First-principles data

MACE-MPA-0 (machine-learned potential) predicts that SbCrN (No. 129) has a formation energy of 0.48 eV per atom.

MACE-MPA-0 (machine-learned potential) predicts that LuInN2 (No. 123) has an elastic constant C44 of 113.3 GPa, a Poisson's ratio (Hill average) of 0.217, a longitudinal speed of sound in a polycrystal of 5.840 km/s, a transverse speed of sound in a polycrystal of 3.510 km/s and an elastic Debye temperature of 491.2 K.

PET-OMAD-S (machine-learned potential) predicts that HgCdSeTe (Pmm2) has a lowest optical phonon at the zone centre (negative if imaginary) of 19.98 cm⁻¹.

rev-vdW-DF2 gives WMoSe2Te2 (No. 156) (ε_biax = +3% in the (0001) plane) a volume of 24.0 Å³ per atom.